DFT results

At the PBEsol on HSE06 geometries level, vanadium replacing Al in wurtzite aluminum nitride [P63mc, #186] (charge -1, spin 3/2, about C1 symmetry, nucleus: Al with 4 N at 1.85 to 1.91 Å, 3.03 Å from the atom with the most spin, mean of 2 alike) (remark: the isotropic part lacks core polarization) shows an isotropic hyperfine parameter a for ²⁷Al of 6.43 MHz and a ²⁷Al anisotropic hyperfine constant b (A∥ = a + 2b) of 0.58 MHz.